Computed values

At the HSE06 level, In6AuNiPd4 in I4/mmm shows a volume of 17.5 Å3/atom.